According to r2SCAN, Zr4TaAl3 [I4/mcm, No. 140] has a volume of 19.9 Å³ per atom.
According to DD-r2SCANH, Al2CS [R-3m] has a theoretical band gap of 4.02 eV.
According to r2SCAN+U, BaCaFe4O7 [Cc, No. 9] has a volume of 14.0 Å³ per atom.
At the r2SCAN level, the (111) surface plane of MnAl6 [Cmcm, No. 63] shows a surface energy of 1.19 J/m².
At the HSE06 level, SrPbMnS4 [Fdd2, No. 43] shows a theoretical band gap of 1.95 eV.
At the r2SCAN level, the (100) surface plane of Si shows an ionization potential of 5.12 eV. In experiments on it, the ionisation energy is 5.3 eV (diamond, single crystal, (100) face, clean 2x1 reconstructed surface).
According to PBEsol, the (001) surface plane of Zr2S3 [C2/m, No. 12] has a work function of 3.32 eV.
According to PBEsol+DMFT at 600 K with a fixed double counting, CoRu3 [P-6m2, No. 187] has a magnetic ions' share of the states at the poorer edge of the gap by DMFT, taken as 0 if there is no gap or a wide band sets it of 0.00 %.
At the r2SCAN+rVV10 level, Cd2ZnSe2S [Cmc21, No. 36] shows a formation energy of -0.79 eV per atom.
At the r2SCAN level, the (001) surface plane of BaPt5Ge2 [Immm, No. 71] shows a work function of 2.84 eV.
According to HSE06, Al17O21N3 [P1, No. 1] has a theoretical least direct gap of 5.89 eV.
According to r2SCAN, Mg2Ge2AsP3 [C2, No. 5] has a volume of 22.7 Å³ per atom.
At the r2SCAN level, the (100) surface plane of ZrSi2O6 [C2/c, No. 15] shows a surface energy of 1.04 J/m².
According to r2SCAN, Ta2BeSi [P21/m, No. 11] has a formation energy of -0.61 eV per atom.
According to HSE06, post-perovskite NaMgF3 has a theoretical band gap of 9.26 eV.
According to r2SCAN, Ca3Rh4Ge13 [Pm-3n, No. 223] has a density of 6.68 g/cm³, an energy above competing phases of 89 meV/atom, a cohesive energy of 4.35 eV/atom and a states at Fermi level of 0.38 per eV per atom.
According to r2SCAN, C4S2F12 [P21/c, No. 14] has an electronic permittivity by r2SCAN of 2.22.
At the G0W0's levels and their symmetry (from r2SCAN, with HSE06's spin-orbit coupling) level, zinc blende HgSe [F-43m, No. 216] (start: r²SCAN) shows a margin of the class by G0W0 of 0.33 eV and an inversion energy by G0W0 (negative if inverted) of -0.52 eV.
At the r2SCAN level, the (101) surface plane of Zr5Rh [Cmcm, No. 63] shows a work function of 3.89 eV.
According to HSE06, Ti2V4O9 [P-3c1] has a volume of 10.2 Å³ per atom.
According to GW (G₀W₀@HSE06), Ho2O2Se [I4/mmm, No. 139] (remark: 4f levels left out) has a theoretical band gap of 3.78 eV.
At the HSE06+D3 level, TlAgS [Pnma, No. 62] shows a net magnetic moment of 0.00 μB per atom.
At the r2SCAN+rVV10 level, MgGa2Se4 [I-4] shows a density of 4.53 g/cm³, an energy above competing phases of -8 meV/atom and a cohesive energy of 3.59 eV/atom.
According to r2SCAN, K2GeTeO6 [Imma, No. 74] has a formation energy of -1.56 eV per atom.
According to r2SCAN, antiperovskite La3AlN [Pm-3m] has a formation energy of -0.88 eV per atom.
At the r2SCAN level, NaSr3SbO6 [R-3c] shows a formation energy of -2.59 eV per atom.
According to r2SCAN, the (10-1) surface of ZrTa2C2 [C2/c] has a surface energy of 2.00 J/m².
According to HSE06, SrLa2Y2O7 [P42/mnm, No. 136] has a theoretical band gap of 4.94 eV.
According to r2SCAN+rVV10, the (0001) surface of Tl2BiSbTe4 [R-3m] has a surface energy of 0.33 J/m².
At the r2SCAN level, the (331) surface plane of Ti6Pd7Al16 [Fm-3m, No. 225] shows a surface energy of 1.72 J/m².
At the r2SCAN level, Sr2H3I [P-3m1, No. 164] shows a bulk modulus of 35 GPa.
According to r2SCAN, Y6Sb5Te [C2/m, No. 12] has a bulk modulus of 64 GPa.